{"formula": "TiWB2", "sg": "Pmc21", "case": "neutral interstitial boron, 32-atom cell, from the pure elements", "xc": "r²SCAN", "E_f [eV]": 3.85}
{"formula": "Hg2Zn3Se5", "sg": "Cm", "case": "Te substituting for Se (site 2 of 5), 1 in 15", "xc": "GW (G0W0 from HSE06)", "computed largest energy gap near the Fermi level [eV]": 1.132, "computed energy gap between occupied and unoccupied states [eV]": 1.132}
{"formula": "Pd3Au2Al", "sg": "C2/m", "case": "neutral gold vacancy defect (site 3 of 3), 36-atom cell, from the pure elements", "xc": "PET-OMat-S (machine-learned potential)", "E_f [eV]": 1.08}
{"formula": "MgRuAs", "sg": "P-62m", "case": "neutral ruthenium vacancy defect, 54-atom cell, from the pure elements", "xc": "PBEsol", "E_f [eV]": 0.92}
{"formula": "CoGaGe", "sg": "P4/nmm", "xc": "LDA", "remark": "doubtful", "isotropic shear modulus μ (Hill approximation) [GPa]": 77.60, "Hill Young's modulus EH [GPa]": 195.3, "single-crystal elastic constant C11 [GPa]": 211.3, "single-crystal elastic constant C12 [GPa]": 75.96, "single-crystal elastic constant C13 [GPa]": 83.26, "single-crystal elastic constant C33 [GPa]": 332.1}
{"formula": "TaTi3Cu6Ga2", "sg": "Cm", "xc": "r²SCAN", "density of states within about 0.4 eV of the Fermi energy [states/eV per atom]": 0.668, "spin polarization near the Fermi level [%]": -3.51, "maximum spin magnetic moment on a single atom [Bohr magnetons]": 1.012, "ΔE_mix vs. Cmmm Ti2Cu3Ga and Cmmm Ta2Cu3Ga [meV per atom]": 11.04}
{"formula": "(1 0 0)-oriented Nb4N5 surface", "sg": "I4/m", "case": "10.2 Å film", "xc": "r²SCAN", "density of states within about 0.2 eV of the Fermi energy [states/eV per atom]": 0.301}
{"formula": "Fe2C (diiron carbide)", "case": "(010) thin film, about 10 Å thick, with Mn for the outermost Fe", "xc": "PBEsol", "⟨dNN⟩ [angstrom]": 1.891, "thickness t measured between outermost atomic centres [angstrom]": 9.032, "nearest-neighbour separation between a substitutional atom and the host film [angstrom]": 2.023}
{"formula": "In2Ga4As5Sb", "sg": "Pm", "case": "tin dopant on a gallium site (site 1 of 4), 1 in 8", "xc": "HSE06", "computed energy gap between occupied and unoccupied states [eV]": 0.000}
{"formula": "CsTiTe2", "sg": "C2/c", "case": "(001) surface, 8.8 Å film", "xc": "HSE06", "⟨dNN⟩ [angstrom]": 2.953, "slab thickness between the outermost nuclei [angstrom]": 7.660, "shortest interatomic distance [angstrom]": 2.518}
{"formula": "stannite-type CZGeS", "case": "chlorine dopant on a sulfur site, 5% Cl", "xc": "HSE06", "computed energy gap between occupied and unoccupied states [eV]": 0.959, "total spin moment ms of the cell [Bohr magnetons]": 1, "maximum spin magnetic moment on a single atom [Bohr magnetons]": 0.227}
{"formula": "Sr2AlNbO6 (strontium aluminum niobate)", "sg": "Fm-3m", "case": "selenium dopant on a niobium site, 1 in 4", "xc": "r2SCAN+D3(BJ)-ATM", "total spin moment ms of the cell [Bohr magnetons]": 1, "maximum spin magnetic moment on a single atom [Bohr magnetons]": 0.161}
{"formula": "(11-20)-oriented PdAg5Sn2 surface", "sg": "P3m1", "case": "6.1 Å film", "xc": "PBEsol", "⟨dNN⟩ [angstrom]": 2.729, "slab thickness between the outermost nuclei [angstrom]": 5.696, "shortest interatomic distance [angstrom]": 2.585}
{"formula": "Mg6NiO8", "sg": "Fm-3m", "case": "neutral nickel-on-magnesium antisite defect, 30-atom cell", "xc": "HSE06", "remark": "doubtful", "computed largest energy gap near the Fermi level [eV]": 2.541}
{"formula": "ZrTi2VS8", "sg": "P-1", "case": "neutral titanium vacancy defect (site 1 of 2), 36-atom cell", "xc": "r²SCAN", "density of states within about 0.4 eV of the Fermi energy [states/eV per atom]": 0.341, "total spin moment ms of the cell [Bohr magnetons]": 0.000, "maximum spin magnetic moment on a single atom [Bohr magnetons]": 0.000}
{"formula": "(1 0 0)-oriented Rb2MgHF3 surface", "sg": "Immm", "case": "10.1 Å film", "xc": "MS0", "computed bandgap [eV]": 4.26}
{"formula": "SrPb3Ti4O12", "sg": "Amm2", "case": "Al substituting for Pb (site 1 of 3), 1 in 6", "xc": "HSEsol", "computed largest energy gap near the Fermi level [eV]": 2.735, "computed energy gap between occupied and unoccupied states [eV]": 0.125, "total spin moment ms of the cell [Bohr magnetons]": 1, "maximum spin magnetic moment on a single atom [Bohr magnetons]": 0.186}
{"formula": "LaPt2Zn2", "sg": "P2/m", "case": "Ag substituting for Zn, 1 in 12", "xc": "PBEsol", "density of states within about 0.4 eV of the Fermi energy [states/eV per atom]": 0.468}
{"formula": "B2 TiRu", "sg": "Pm-3m", "case": "lithium dopant on a titanium site, 1 in 16", "xc": "PBEsol+DMFT", "long-time d-shell moment in the paramagnet (maximum over sites) [Bohr magnetons]": 0.057, "largest equal-time local magnetic moment of any d shell [Bohr magnetons]": 1.558}
{"formula": "CaAlSiN3", "sg": "P21", "case": "(100) surface, 14.7 Å film", "xc": "PBEsol", "electron affinity χ [eV]": 1.26}
{"formula": "Pt4Ni", "sg": "I4/m", "xc": "PBEsol+DMFT", "long-time d-shell moment in the paramagnet (maximum over sites) [Bohr magnetons]": 0.392, "largest equal-time local magnetic moment of any d shell [Bohr magnetons]": 1.050}
{"formula": "cubic perovskite BaMoO3", "sg": "Pm-3m", "case": "scandium dopant on a barium site, 25% Sc", "xc": "PBEsol+U", "remark": "doubtful: the cell's symmetry or starting geometry may have kept it from a lower structure", "density of states within about 0.4 eV of the Fermi energy [states/eV per atom]": 0.571}
{"formula": "(11-20)-oriented Y3Zn2Ga surface", "sg": "P-3m1", "case": "10.0 Å film", "xc": "PBEsol", "density of states within about 0.2 eV of the Fermi energy [states/eV per atom]": 1.024}
{"formula": "Cs2In2As2S", "case": "(110) thin film, about 12 Å thick (on the ordered crystal's own axes), with Rb for the outermost Cs", "xc": "HSE06", "electron affinity χ [eV]": 2.23}